FeIn2GaO6 in R3, no. 146 (ion: Cu, by: interstitial, directions: 1) was studied in a learned potential (on structures that it relaxed and DFT didn't), where its E_m (Cu_i, lowest-barrier path, MLIP) equals 1.54 eV.

Cs2GeCl4 in C2/m was studied in r2SCAN+rVV10, where its theoretical density equals 3.40 g/cm^3, its energy above the convex hull of competing phases equals 13 meV per atom and its atomisation energy per atom equals 3.35 eV atom⁻¹.

V2SiS4 in Pnma, no. 62 was studied in HSE, where its calculated smallest valence-to-conduction band separation at the same k-point equals 2.79 eV.

Zn2Hf5N4 in P63/mmc, no. 194 was studied in r²SCAN, where its ΔH_f equals -1.42 eV atom⁻¹.

The (001) face of Li2Ni3O2F4 in C2/m, no. 12 (slab: large) was studied in the study of adsorption in HSE06+D4 (starting from r2SCAN's structures), where its CO adsorption energy (HSE06+D4) equals -0.55 eV.

The (010) face of AgCu3I4 in Pmn21, no. 31 was studied in r²SCAN, where its specific surface energy equals 0.12 J/m².

Within r2SCAN+rVV10, Sr2Ca5Cd2Se3S6 in P-3m1, no. 164 is found to have an elastic shear modulus of 37 GPa and a modulus of elasticity in tension of 93 GPa.

calcium pyroantimonate (Ca2Sb2O7) in P3121, no. 152 was studied in HSE, where its net spin moment equals 0.00 μB per atom.

The (101) face of Ba4Nd2Cu5TaO14 in P4/mbm, no. 127 was studied in r²SCAN, where its work function φ equals 4.21 eV.

Within HSE, HfZrFe4Si2 in P4/mmm, no. 123 is found to have a calculated band gap of 2.06 eV.

Within r²SCAN, EuZn7Ni8(CN)32 in I222, no. 23 is found to have a ΔH_f of 0.14 eV atom⁻¹.

The (111) face of Fe3Ni4Al8 in Pm-3m, no. 221 was studied in r²SCAN, where its specific surface energy equals 2.14 J/m².